Simulation summary

Formula & Method & Remark & Result \\
\hline
interstitial H in amorphous In-Zn oxide (In:Zn = 1:1) & r2SCAN & a learned potential made the glass; not checked against measurements & standard deviation over sites of the lowest single-hop barrier (charge +1, the proton moves to another O) 0.28 eV \\
one H sitting in an O vacancy of amorphous In-Ga oxide having In:Ga = 3:1 & DD-PBE0 & a learned potential made the glass; not checked against measurements; in r2SCAN it would probably ionise first at some sites & standard deviation over sites of the lowest single-hop barrier (charge +1, from H on metal to a hydroxyl) 0.37 eV; standard deviation over sites of the lowest single-hop barrier (charge +1, H moves among the metals) 0.54 eV \\
an O vacancy in amorphous In-Ga-Zn oxide (In:Ga:Zn = 2:3:1) & HSE06 & a learned potential made the glass; not checked against measurements & standard deviation over sites of the lowest single-hop barrier (charge +2, the vacancy moves) 0.48 eV \\
O vacancy holding two H in amorphous In-Ga-Zn oxide (In:Ga:Zn = 2:1:3) & HSE06 & a learned potential made the glass; not checked against measurements & standard deviation over sites of the lowest single-hop barrier (charge 0, H moves among the metals) 0.60 eV \\
vacant O site in amorphous In–Ga–Zn oxide (In:Ga:Zn = 3:1:2) & HISS & a learned potential made the glass; not checked against measurements & standard deviation over sites of the lowest single-hop barrier (charge +2, the vacancy moves) 0.31 eV \\
an O vacancy in amorphous InGaZnO4 of low density (4.75 g/cm³) & HISS & a learned potential made the glass; not checked against measurements & standard deviation over sites of the lowest single-hop barrier (charge +2, the vacancy moves) 0.39 eV \\
hydrogen interstitial (H_i) in a-In-Ga-Zn-O with In:Ga:Zn = 1:4:1 & r2SCAN & a learned potential made the glass; not checked against measurements & standard deviation over sites of the lowest single-hop barrier (charge +1, the proton moves to another O) 0.24 eV \\
an O vacancy holding one H in amorphous Ga2O3 & HSE06 & a learned potential made the glass; not checked against measurements & standard deviation over sites of the lowest single-hop barrier (charge +1, from H on metal to a hydroxyl) 0.34 eV; standard deviation over sites of the lowest single-hop barrier (charge +1, H moves among the metals) 0.59 eV \\